With DFT (r2SCAN), we obtain for Ca₂PdPt₃Sn₄ (P4̄m2) a theoretical band gap of 0.00 eV. Calculations on BaGeWO₆ (P3̄1c) with DFT (r2SCAN) yield a first-order pressure coefficient of the electronic gap of 2.7 meV/GPa, a theoretical band gap volume deformation potential of -0.25 eV, a theoretical dE_g^dir/d ln V of -0.25 eV and a bulk modulus of 94.8 GPa. With r2SCAN+rVV10 shifted to the HSE06 gap, we obtain for indium sulfide (In₂S₃) (Cc) a theoretical absorption onset relative to the band gap of 0.13 eV, an optical absorption edge at 10 μm⁻¹ (direct transitions only) of 3.36 eV, a 589 nm absorption coefficient due to k-conserving transitions of 0.00 per μm and a η_max of an ideal 0.5 μm thick solar cell (direct transitions only) of 16.7 %. With r2SCAN+rVV10, we obtain for Ba₆SnO₂ (C2/m) a formation energy from the elements of -1.45 eV per atom. With r2SCAN+rVV10, we obtain for KCrP2Se4S3 (C2) a valence-band hole effective mass at an angle of 13° to c of 2.5 m₀, a mh at 13° to the (100) plane normal of 4.6 m₀ and a hole eff. mass (b direction) of 17 m₀. Calculations on CaNi₂AsN (Cmcm) with DFT (r2SCAN) yield a mean atoms-in-molecules (AIM) basin volume for Ca of 11.9 Å^3, a mean atoms-in-molecules (AIM) basin volume for Ni of 12.1 Å^3, a mean atoms-in-molecules (AIM) basin volume for As of 19.1 Å^3 and a mean atoms-in-molecules (AIM) basin volume for N of 13.3 Å^3. With DFT (r2SCAN), we obtain for Li₂BiInSe₄ (P2/m) an E_hull of 45 meV/atom, an E_coh per atom of 3.13 eV per atom, a density ρ of 5.89 g/cm3 and a spin-orbit-corrected formation energy per atom of -0.850 eV per atom. With DFT (r2SCAN), we obtain for MgRuSi₄ (I4/mcm) a number of electrons in occupied 4d states per Ru atom of 7.6, a mean energy of the filled ruthenium 4d states measured from the Fermi level of -3.83 eV, a number of electrons in occupied 3p states per Si atom of 2.8 and a mean energy of the filled silicon 3p states measured from the Fermi level of -4.33 eV.